DFT (r2SCAN) run on O-site N dopant in a-Ga2O3, charge state 0, N–Ga bond lengths 1.86, 1.94 and 1.94 Å (remark: a learned potential made the glass) finished: AIM charge q(N) of that atom = -1.15 e
DFT (r2SCAN) run on N_O in amorphous In-Ga-Zn-O (In:Ga:Zn = 2:1:2), net charge 0, bond distances: N-Zn 1.93 Å, N-In 2.14/2.16 Å (remark: a learned potential made the glass) finished: AIM charge q(N) of that atom = -1.18 e
DFT (r2SCAN) run on N on O's site in amorphous InGaZnO4 (cooled at 3 K/ps), charge 0, with N bonded to Ga at 1.89 Å, Zn at 1.94 Å, In at 2.20 Å, Zn at 2.26 Å (remark: a learned potential made the glass) finished: AIM charge q(N) of that atom = -1.21 e
DFT (r2SCAN) run on N on O's site in amorphous In-Ga oxide (In:Ga = 1:1), charge 0, with N bonded to Ga at 1.87 Å, In at 2.09 Å, In at 2.23 Å (remark: a learned potential made the glass) finished: AIM charge q(N) of that atom = -1.14 e
DFT (r2SCAN) run on N_O in amorphous In-Ga-Zn-O (In:Ga:Zn = 2:3:1), defect with q = 0, N coordination: 2 × Ga (1.89, 2.04 Å) + 1 × In (2.15 Å) (remark: a learned potential made the glass) finished: AIM charge q(N) of that atom = -1.12 e
DFT (r2SCAN) run on O-site N in amorphous Ga-Zn mixed oxide ([Ga]:[Zn] = 2:1), charge state 0, N–Ga bond lengths 1.91, 1.95 and 1.95 Å (remark: a learned potential made the glass) finished: AIM charge q(N) of that atom = -1.25 e